Calculated properties

Mn$_{12}$Ho (space group I-4m2) was studied in r2SCAN, where its ε$_{2}$ at 3 eV excluding the intraband (Drude) term equals 15 and its ε$_{2}$ at 5 eV excluding the intraband (Drude) term equals 8.3.
Within r2SCAN, ε-NbN (space group P6$_{3}$/mmc) is found to have a real part of the dielectric function at 633 nm of -19 and a dielectric loss factor ε″ at 633 nm wavelength of 19.
Within r2SCAN+rVV10, Ta$_{2}$FeS$_{5}$ (space group Cmcm) is found to have an average Fe Bader charge of 0.57 e, an average Ta Bader charge of 1.99 e and an average S Bader charge of -0.91 e.
Within r2SCAN, Hf5Zn (space group P4/mmm) is found to have an ε$_{2}$ at 3 eV excluding the intraband (Drude) term of 13 and an ε$_{2}$ at 5 eV excluding the intraband (Drude) term of 8.9.
ZnSr$_{2}$Si$_{2}$ (space group C2/m) was studied in r2SCAN, where its elastic modulus c$_{44}$ equals 44.9 GPa, its elastic modulus c$_{55}$ equals 39.1 GPa, its elastic modulus c$_{66}$ equals 31.0 GPa, its elastic modulus c$_{15}$ equals -5.7 GPa, its elastic modulus c$_{25}$ equals 1.9 GPa and its elastic modulus c$_{35}$ equals -17.6 GPa.
Within r2SCAN, RuCoTe$_{4}$ (space group P2$_{1}$/c) is found to have a calculated E$_{gap}$ with SO coupling of 0.00 eV.
Within r2SCAN, Zn$_{2}$Ta (space group Fd-3m) is found to have a tantalum 5d occupation number per atom of 4.6, a normalized first moment of the occupied Ta 5d projected density of states about E$_{F}$ of -1.68 eV, a zinc 3d occupation number per atom of 9.9 and a normalized first moment of the occupied Zn 3d projected density of states about E$_{F}$ of -7.58 eV.
Within r2SCAN+rVV10, HfBi$_{2}$S$_{5}$ (space group Cmcm) is found to have a density of 5.61 g/cm^3.
VTiO$_{4}$ (space group C222$_{1}$) was studied in r2SCAN+U, where its average Bader volume of Ti equals 6.9 Å3, its average Bader volume of V equals 7.0 Å3 and its average Bader volume of O equals 13.4 Å3.
TaCo3Zn2 (space group Cmmm) was studied in r2SCAN, where its DOS at E$_{F}$ with SOC equals 0.30 per eV per atom and its cohesive energy E$_{c}$ including the spin-orbit interaction equals 4.18 eV per atom.
La$_{6}$Sb$_{2}$Te$_{3}$Se (space group C2/m) was studied in r2SCAN+rVV10, where its average La Bader charge equals 1.54 e, its average Sb Bader charge equals -1.72 e, its average Te Bader charge equals -1.41 e and its average Se Bader charge equals -1.56 e.
Within r2SCAN, wurtzite CdO (space group P63mc) is found to have an E$_{hull}$ of 78 meV atom⁻¹, a crystal binding energy relative to isolated atoms of 3.13 eV per atom and a density of 6.56 g/cm^3. Experiment gives CdO (rock-salt, Fm-3m) a density of 8.2 g/cm³. Experiment gives CdO (rocksalt, Fm-3m) a cohesive energy of 3.2 eV per atom.
Al$_{6}$Fe$_{6}$Ti (space group Immm) was studied in r2SCAN, where its modulus of elasticity in shear equals 95.8 GPa, its Young's modulus equals 233 GPa, its Poisson's ratio ν equals 0.21, its density equals 5.19 g/cm^3, its K equals 136 GPa and its universal anisotropy index (5G_V/G$_{R}$ + K$_{V}$/K$_{R}$ − 6) equals 0.77.
Within r2SCAN, Au$_{2}$AgCuMg$_{2}$Sc$_{2}$ (space group P-4m2) is found to have a minimum scandium–gold bond distance d$_{min}$ of 2.82 angstrom, a minimum scandium–copper bond distance d$_{min}$ of 2.82 angstrom, a minimum magnesium–gold bond distance d$_{min}$ of 2.84 angstrom, a minimum magnesium–copper bond distance d$_{min}$ of 2.84 angstrom and a minimum magnesium–silver bond distance d$_{min}$ of 2.87 angstrom.
Within r2SCAN, Zn$_{5}$Sr$_{2}$Si (space group Cmcm) is found to have a volume magnetization μ$_{0M}$ of 0.025 T and a spin polarization ratio at the Fermi level of -1 %.
Within r2SCAN, CrCoNaSe$_{3}$ (space group P2$_{1}$/m) is found to have a volume magnetization μ$_{0M}$ of 0.008 T and a spin polarization ratio at the Fermi level of 53 %.
Within r2SCAN+rVV10, KGe$_{5}$Br$_{11}$ (space group C2/m) is found to have an E$_{hull}$ of 82 meV atom⁻¹, a crystal binding energy relative to isolated atoms of 2.86 eV per atom and a density of 3.92 g/cm^3.
ZrCuBa$_{2}$S$_{5}$ (space group Cmc2$_{1}$) was studied in r2SCAN+rVV10, where its electric field gradient (EFG) V$_{zz}$ at copper nuclei equals -4.17 ×10²¹ V/m², its (V$_{xx}$ − V$_{yy}$)/V$_{zz}$ at the Cu site equals 0.42, its absolute value of the nuclear quadrupole coupling constant of copper equals 22.2 MHz, its Cu NQR frequency ν$_{NQR}$ (highest line) equals 11.4 MHz, its electric field gradient (EFG) V$_{zz}$ at zirconium nuclei equals -5.79 ×10²¹ V/m² and its (V$_{xx}$ − V$_{yy}$)/V$_{zz}$ at the Zr site equals 0.56.
Within HSE06, HoH2Br (space group R-3m) (remark: 4f levels left out) is found to have a calculated direct band gap of 2.73 eV.
GaInAgMg (space group R3m) was studied in r2SCAN, where its bare plasma frequency ω$_{pl}$ equals 6.18 eV, its √⟨v_F²⟩ equals 10.7 ×10⁵ m/s, its bulk resistivity × electron mean free path equals 14.5 ×10⁻¹⁶ Ω m², its minimum plasma frequency equals 5.12 eV, its Drude plasma energy (maximum over directions) equals 6.65 eV and its resistivity scaling figure of merit ρλ for the best axis equals 12.8 ×10⁻¹⁶ Ω m².
VTi$_{2}$ (space group P2$_{1}$/m) was studied in r2SCAN, where its titanium 3d occupation number per atom equals 3.0, its normalized first moment of the occupied Ti 3d projected density of states about E$_{F}$ equals -1.31 eV, its vanadium 3d occupation number per atom equals 3.9 and its normalized first moment of the occupied V 3d projected density of states about E$_{F}$ equals -1.40 eV.
C$_{11}$H$_{17}$N$_{3}$O$_{4}$S (space group P-1) was studied in HSE06, where its calculated direct band gap equals 3.45 eV and its calculated E$_{gap}$ with SO coupling equals 3.41 eV.
Within r2SCAN, GaIr$_{2}$Mg$_{2}$ (space group P4/mbm) is found to have a density of states at the Fermi level of 0.16 per eV per atom.
Within HSE06, V$_{2}$EuK$_{3}$O$_{8}$ (space group P2$_{1}$/m) is found to have a calculated direct band gap of 3.23 eV.
Within r2SCAN, Sc5In (space group Cm) is found to have a closest Sc–Sc contact distance of 3.12 angstrom and a minimum scandium–indium bond distance d$_{min}$ of 3.13 angstrom.
Within r2SCAN+rVV10, CuV2F12 (space group P-1) is found to have a volume magnetization μ$_{0M}$ of 0.065 T.
MoBaO$_{4}$ (space group C2/m) was studied in r2SCAN, where its E$_{form}$ equals -2.70 eV per atom. Experiment gives MoBaO4 (I41/a) a formation enthalpy of -373.8 kcal/mol, or -2.702 eV/atom (298 K).
Within r2SCAN, Ni$_{5}$ZrP (space group P4/mmm) is found to have a L* of 81, a CIELAB red-green coordinate a* of -3, a b* of 3 and a CIELAB chroma C* of 5.
K$_{6}$AtCl$_{5}$ (space group C2/m) was studied in r2SCAN+rVV10, where its electron effective mass along b equals 0.42 m0 and its electron mass transverse to that direction equals 0.41 m0.
Within r2SCAN+rVV10, AmKSiSe$_{4}$ (space group P2$_{1}$) is found to have an Am local moment of 6.01 μ_B.
AlIrFeTi (space group F-43m) was studied in r2SCAN, where its aluminum 3p occupation number per atom equals 2.5 and its centre of gravity of the occupied Al 3p states with respect to the top of the valence band equals -3.84 eV.
Within r2SCAN+rVV10, La$_{4}$AsP$_{2}$Te (space group P2/m) is found to have an E$_{form}$ of -1.87 eV per atom.